La2AlCd (Cmmm) was studied in r²SCAN+D4+SOC, where its average DOS within approximately ±0.4 eV of the Fermi level equals 0.717 states/eV per atom.
RuWV3Ta (Imm2, no. 44) was studied in PBEsol, where its average DOS within approximately ±0.4 eV of the Fermi level equals 0.692 states/eV per atom, its modulus of rigidity (Hill average) equals 95.68 GPa, its VRH-averaged elastic modulus E equals 254.1 GPa, its maximum phonon frequency at Γ (simulation cell) equals 313.8 cm⁻¹, its formation energy referenced to the P4/mmm phases of Ta4WRu and V4WRu equals 36.73 meV/atom and its Hill-averaged Poisson ratio equals 0.328.
Within HSE06, BiCu3S4 (I-42m, no. 121) is found to have an average DOS within approximately ±0.4 eV of the Fermi level of 0.232 states/eV per atom.
Within HSE06, SnPbIn2K2 (P4mm, no. 99) (remark: doubtful) is found to have an average DOS within approximately ±0.4 eV of the Fermi level of 0.203 states/eV per atom.
Within HISS, NbAu4 (C2/m) is found to have an average DOS within approximately ±0.4 eV of the Fermi level of 0.507 states/eV per atom.
W2InGaO8 (Imm2) (at 6 GPa) was studied in r²SCAN-L, where its average DOS within approximately ±0.4 eV of the Fermi level equals 0.447 states/eV per atom.
In2CdAg3Pd3Pt3 (Cmm2, no. 35) was studied in r2SCAN, where its average DOS within approximately ±0.4 eV of the Fermi level equals 0.269 states/eV per atom, its modulus of rigidity (Hill average) equals 46.53 GPa, its VRH-averaged elastic modulus E equals 126.3 GPa, its Hill-averaged Poisson ratio equals 0.357, its vL (polycrystal) equals 4.011 km/s and its polycrystalline transverse sound velocity equals 1.889 km/s.
YB (P21/m, no. 11) was studied in WC, where its average DOS within approximately ±0.4 eV of the Fermi level equals 0.672 states/eV per atom.
TiCo4Au (F-43m) was studied in PBEsol+SOC (remark: doubtful), where its average DOS within approximately ±0.4 eV of the Fermi level equals 1.300 states/eV per atom, its largest on-site spin moment equals 1.383 μB and its magnitude of the largest atomic orbital magnetic moment equals 0.075 μB.
Ca4YScSe6 (C2/m) was studied in HSEsol, where its average DOS within approximately ±0.4 eV of the Fermi level equals 0.289 states/eV per atom and its formation energy referenced to the Immm phases of Ca2ScSe3 and Ca2YSe3 equals 1.161 meV/atom.
Within r²SCAN+rVV10, Cu2PtCo (C2/m, no. 12) is found to have an average DOS within approximately ±0.4 eV of the Fermi level of 0.490 states/eV per atom, a spin polarization P close to the Fermi level of -37.08 % and a largest on-site spin moment of 2.033 μB.
Within r2SCAN, Al8LaMg3 (P3m1, no. 156) is found to have an average DOS within approximately ±0.4 eV of the Fermi level of 0.389 states/eV per atom.
Within WC, L12 Ir3Ti (Pm-3m, no. 221) is found to have an average DOS within approximately ±0.4 eV of the Fermi level of 0.712 states/eV per atom.
CdAlIr4Sr4Si2 (I4mm, no. 107) was studied in HSE06, where its average DOS within approximately ±0.4 eV of the Fermi level equals 0.339 states/eV per atom.
Within PBEsol, WNb3Ta2C4 (Pm, no. 6) is found to have an average DOS within approximately ±0.4 eV of the Fermi level of 0.447 states/eV per atom, a modulus of rigidity (Hill average) of 143.4 GPa, a VRH-averaged elastic modulus E of 368.1 GPa, a maximum phonon frequency at Γ (simulation cell) of 665.5 cm⁻¹, a formation energy referenced to the R-3m phases of TaNb2C2 and TaW2C2 of -1.785 meV/atom and a Hill-averaged Poisson ratio of 0.284.
Within r2SCAN, MoCo (P4/mmm) is found to have an average DOS within approximately ±0.4 eV of the Fermi level of 0.690 states/eV per atom.
Sn2Ge4Si3C3 (P1, no. 1) was studied in PBEsol (remark: doubtful: it relaxed to a cell whose proportions differ from the given one's by over 8%), where its average DOS within approximately ±0.4 eV of the Fermi level equals 0.164 states/eV per atom, its modulus of rigidity (Hill average) equals 48.05 GPa, its VRH-averaged elastic modulus E equals 122.3 GPa, its maximum phonon frequency at Γ (simulation cell) equals 601.0 cm⁻¹, its formation energy referenced to the R3m phases of Ge2SiC and Sn2SiC equals 17.22 meV/atom and its Hill-averaged Poisson ratio equals 0.273.
V4CoTiHf2Ge4 (Amm2, no. 38) (P = 15 GPa) was studied in SG4, where its average DOS within approximately ±0.4 eV of the Fermi level equals 0.708 states/eV per atom.
In3N2P (P3m1) was studied in mBEEF, where its average DOS within approximately ±0.4 eV of the Fermi level equals 0.063 states/eV per atom.
CoCs2Cl5F (I4mm, no. 107) was studied in WC, where its average DOS within approximately ±0.4 eV of the Fermi level equals 0.693 states/eV per atom, its spin polarization P close to the Fermi level equals -62.63 % and its largest on-site spin moment equals 0.819 μB.
Co4Zr3Ge4 (Immm, no. 71) was studied in SCAN+rVV10, where its average DOS within approximately ±0.4 eV of the Fermi level equals 0.660 states/eV per atom.
Tl3Ag3Te5Se (Cm, no. 8) was studied in r²SCAN+SOC, where its average DOS within approximately ±0.4 eV of the Fermi level equals 0.595 states/eV per atom.
Pb4S3O5 (P1, no. 1) was studied in GAM, where its average DOS within approximately ±0.4 eV of the Fermi level equals 0.389 states/eV per atom.
ScLu3B8 (P6/mmm, no. 191) was studied in HSE06, where its average DOS within approximately ±0.4 eV of the Fermi level equals 0.221 states/eV per atom.
HfCrAs2 (P-3m1, no. 164) was studied in r²SCAN+SOC, where its average DOS within approximately ±0.4 eV of the Fermi level equals 0.419 states/eV per atom, its largest on-site spin moment equals 3.253 μB and its magnitude of the largest atomic orbital magnetic moment equals 0.018 μB.
HfZr2Rh6Ga3 (Immm) (at 7.5 GPa) was studied in LDA, where its average DOS within approximately ±0.4 eV of the Fermi level equals 0.306 states/eV per atom.
Within r2SCAN, K2AuBr3Cl (Amm2) is found to have an average DOS within approximately ±0.4 eV of the Fermi level of 0.313 states/eV per atom and a maximum phonon frequency at Γ (simulation cell) of 234.7 cm⁻¹.
Within MS-B86bl, Ti5TaAl2C4 (P3m1) is found to have an average DOS within approximately ±0.4 eV of the Fermi level of 0.317 states/eV per atom.
PtGe3Se4Te4 (Cm, no. 8) was studied in rVV10, where its average DOS within approximately ±0.4 eV of the Fermi level equals 0.547 states/eV per atom, its modulus of rigidity (Hill average) equals 10.54 GPa, its VRH-averaged elastic modulus E equals 28.49 GPa, its maximum phonon frequency at Γ (simulation cell) equals 186.6 cm⁻¹, its Hill-averaged Poisson ratio equals 0.351 and its vL (polycrystal) equals 2.638 km/s.
Within LDA, Rh9V2Hf (P-3m1, no. 164) (biaxial ε∥ = +1.6%, (0001) plane) is found to have an average DOS within approximately ±0.4 eV of the Fermi level of 0.801 states/eV per atom.
IrGe (P63/mmc, no. 194) was studied in rev-vdW-DF2, where its average DOS within approximately ±0.4 eV of the Fermi level equals 0.408 states/eV per atom and its maximum phonon frequency at Γ (simulation cell) equals 220.0 cm⁻¹.
Within r2SCAN, Ag3ScMg2 (P4/mmm, no. 123) is found to have an average DOS within approximately ±0.4 eV of the Fermi level of 0.461 states/eV per atom and a maximum phonon frequency at Γ (simulation cell) of 244.6 cm⁻¹.